Computed values

NiAl (space group Pm-3m), freestanding (110) thin film (t = 0.81 nm), 4 monolayers, 300 K, transport along [1-10] | RPBE on rescaled r²SCAN geometries (remark: not checked against measurements) | ballistic conductance per width (Fermi level shifted by -0.2 eV): 8.79 G₀/nm | ballistic conductance per width (Fermi level shifted by -0.1 eV): 10.3 G₀/nm | ballistic conductance per width (Fermi level shifted by +0.1 eV): 11.5 G₀/nm | ballistic conductance per width (Fermi level shifted by +0.2 eV): 11.7 G₀/nm
RhO(hfac) adsorbed on the Rh(211) surface, hfac: hexafluoroacetylacetonate | RPBE//rev-vdW-DF2 (remark: the same calculation in rev-vdW-DF2 missed its lab check) | formation energy (against Rh(s), H2O(g), CH4(g), HF(g) and H2(g)): 12.21 eV
a-SiO2 slab with 4.1 surface OH per nm², reaction O-H* + Hf(MeCp)2Me2 → O-Hf(MeCp)2Me* + CH4 (Hf(MeCp)2Me2 = dimethylbis(methylcyclopentadienyl)hafnium) at a full inhibitor layer of (dimethylamino)trimethylsilane (bound by SiMe3(NMe2) + H* → SiC3H9* + C2H7N; 2.8 per nm²), less one molecule per cell,, A = 1.45 nm², P = 10 Pa | transition-state theory on ωB97M-V//r²SCAN+rVV10 (remark: not checked against measurements; one patch of a glass that a learned potential made; the slab has a lower form; with estimated vibrations) | log10 of the net rate per site in s⁻¹, ignoring competing reactions (150 °C): -6.0 | log10 of the net rate per site in s⁻¹, ignoring competing reactions (250 °C): -5.3 | log10 of the net rate per site in s⁻¹, ignoring competing reactions (350 °C): -4.8
AlF3 on the mixed aluminum/rhodium-terminated RhAl (110) surface | r²SCAN+rVV10//rev-vdW-DF2 (remark: the same calculation in rev-vdW-DF2 missed its lab check on binding energies) | harmonic free energy of adsorption at 10 Pa (200 °C): -1.01 eV | harmonic free energy of adsorption at 10 Pa (300 °C): -0.76 eV | harmonic free energy of adsorption at 10 Pa (400 °C): -0.51 eV
unsupported 8-cation-layer HfO2 (-101) slab cleaved from the monoclinic P21/c phase, 35 Å² surface cell, 1 O swapped for NH on each of the top and bottom faces | one-shot HSE06 on r²SCAN+rVV10 orbitals and geometries (remark: this method missed its lab check; sensitive to the arrangement of H; the k-mesh can miss a band edge) | ionisation energy (from the bulk band edge, mean of both faces): 7.14 eV
Ga-substituted wurtzite Al0.75Sc0.25N (16.7% cation-site substitution), 0 GPa, one Al28Sc12Ga8N48 quasirandom supercell, spatially uniform +P to −P switching through P6_3/mmc | DFT-PBEsol (remark: not checked against measurements) | switching barrier: 131.9 meV per formula unit | energy of the reversed state relative to the start, with the dopants left in place: 4.0 meV per formula unit
the gas-phase reaction BaMe2 → BaMe + Me | a collision-limit estimate on CCSD(T)//PBE0-D3(BJ) (remark: not checked against measurements) | log10 of an upper bound on the high-pressure rate constant in s⁻¹ (200 °C): -4.8 | log10 of an upper bound on the high-pressure rate constant in s⁻¹ (300 °C): -1.2 | log10 of an upper bound on the high-pressure rate constant in s⁻¹ (400 °C): 1.4
adsorbate-free GaN(10-10), reaction Ge (adatom) + Ga (top layer) → Ge (top layer) + Ga (adatom) (an adatom's exchange into the top layer), surface cell area 1.32 nm² | RPBE//r²SCAN+rVV10 (remark: not checked against measurements) | reaction energy: -0.62 eV
amorphous InGaZnO_x (In/Ga/Zn molar ratio 2/1/2), Zn atom (bonded to 4 O at 1.90 to 2.06 Å), defect-free quenched configuration #4 | LAK on r²SCAN geometries (remark: such values missed their lab check; a learned potential made the glass) | quadrupole coupling C_Q of ⁶⁷Zn: 20.3 MHz
gaseous MoCl3(OiPr), name: trichloro(isopropoxo)molybdenum | ωB97M-V without VV10//ωB97X-D3(BJ) (remark: not checked against measurements) | mean static electronic polarizability: 19.1 Å³
bare α-Al2O3(0001), ordered monolayer of the phosphonic acid C11H25O3P (R-PO(OH)2 → RPO3H* + H*, R = undecyl, H* on a surface anion) | BEEF-vdW on rev-vdW-DF2 geometries (remark: this kind of calculation missed its lab check; at one density or more, protons moved, so the layer isn't quite the equation's product; at one density or more, includes a rearrangement of the surface) | packing density with the lowest energy per molecule (out of 2.56, 3.41 and 5.11): 2.56 molecules/nm²
gaseous InEt(hmds), name: (bis(trimethylsilyl)amido)(ethyl)indium | ωB97M-V//ωB97X-D3(BJ) | In 5p share of the orbital emptied by vertical ionization: 31 % | In 5s share of the orbital emptied by vertical ionization: 26 % | C 2p share of the orbital emptied by vertical ionization: 20 % | N 2p share of the orbital emptied by vertical ionization: 11 % | share of the orbital emptied by vertical ionization that lies outside the free atoms' occupied shells: 5 % | root-mean-square radius of the orbital emptied by vertical ionization: 2.2 Å
a shorted capacitor of tetragonal (P42/nmc) ZrO2 (100) between Si-ended CoSi2(001) electrodes, 8 cation planes thick, clamped to the polar phase's lattice, pseudocubic indices, fourfold axis in the plane along the polar phase's long axis, fluorite-type CoSi2 strained to fit the film, abrupt single-domain model | TASK on r²SCAN+rVV10 geometries (remark: not checked against measurements; the film's middle turned polar) | out-of-plane electric field in the film (magnitude): 0.1 MV/cm
gaseous PF3, name: phosphorus trifluoride | binary-encounter-Bethe (BEB) theory on Hartree-Fock orbitals with an ωB97M-V threshold (remark: not checked against measurements) | total electron-impact ionization cross section at 15 eV: 0.210 Å² | total electron-impact ionization cross section at 20 eV: 0.623 Å² | total electron-impact ionization cross section at 30 eV: 2.16 Å² | total electron-impact ionization cross section at 50 eV: 3.99 Å² | total electron-impact ionization cross section at 70 eV: 4.79 Å² | total electron-impact ionization cross section at 100 eV: 5.16 Å²
RhSi (space group Pnma), exchange of a host Rh atom with a neighboring Rh vacancy, jump vector (0, -0.5, 0.4) in fractional coordinates, jump length 3.01 Å | PBEsol + a wind-force scattering model (remark: the same calculation in r2SCAN missed its lab check; may be far off, as the crystal has few carriers; its sign is often wrong in transition metals) | electron-wind coefficient K, the wind's effective charge times the resistivity (negative if pushed along the electron flow) (current along the jump): 54 μΩ cm
reaction of [Al(H2O)6]³⁺ with C6H5O⁻ in water to give [Al(C6H5O)(H2O)5]²⁺ and H2O, ligand, in any protonation state: phenolate | ωB97M-V/SMD//B3LYP-D4 with no outer waters (remark: this method missed its lab check; the method's mean absolute error on like measurements is 8.1 log units) | log10 of the binding constant at 25 °C: 16.7 | standard Gibbs energy of reaction at 25 °C: -95.5 kJ/mol